We ran PBE on AuCl6Cs2Sc [No. 31] (under an applied pressure of 4 GPa) and found that its volume is 26.7 Å^3/atom.
When a 2D sheet of MoSe3TeW (uniaxial strain of -0.75% in the sheet plane, transverse to the shortest primitive vector) is calculated with PBEsol (remark: doubtful), the E_vac − E_CBM is 3.95 eV.
We ran BLYP on CNiSn [No. 216] and found that its calculated band gap E_g is 0.00 eV.
When TiMo3Co8 [P-4m2] (+1% biaxial strain in the (001) plane) is calculated with PBEsol, the a-axis length is 4.670 Å, the unit-cell edge length c is 6.470 Å, the crystallographic density D_x is 9.500 g cm⁻³, the mean nearest-neighbour distance is 2.423 Å, the distance from cobalt to the closest atom in its first coordination shell is 2.303 Å and the largest Co–ligand distance in the first coordination shell is 2.340 Å.
When LiNiVO4 [Cmcm] (+5.4% shear strain between [010] and [100]) is calculated with AM05, the net spin moment is 0.29 μ_B/atom.
We ran MACE-MPA-0 (machine-learned potential) on Al3As2GaSb2 [No. 42] and found that its volume is 26.5 Å^3/atom.
When FH3Na4 [No. 221] (uniaxial strain ε = -0.5% along [110]) is calculated with PBEsol, the volume is 13.3 Å^3/atom.
We ran LDA (VWN) on Al2AsN [P4/mmm] (-1.5% uniaxial strain along [100]) and found that its mean density of states in a window of roughly ±0.2 eV centred on E_F is 0.161 states/eV per atom and its average electron speed at the Fermi level is 4.006 10⁵ m/s.
When rock-salt gallium arsenide is calculated with LDA, the mean density of states in a window of roughly ±0.2 eV centred on E_F is 0.530 states/eV per atom, the average electron speed at the Fermi level is 9.826 10⁵ m/s and the energy relative to zinc blende is 277.2 meV/atom.
When Cr4LiO8Sb [No. 44] is calculated with PW91 (remark: doubtful), the hole effective mass (harmonic mean over directions) is 1.608 m₀.
When Mo3W [No. 65] is calculated with PBEsol, the calculated band gap E_g is 0.00 eV.
We ran PET-OMat-S (machine-learned potential) on Fe2PtPd3Ni2 [Amm2] (remark: without LO-TO splitting) and found that its highest phonon wavenumber at q = 0 (without LO–TO splitting) is 229 cm⁻¹.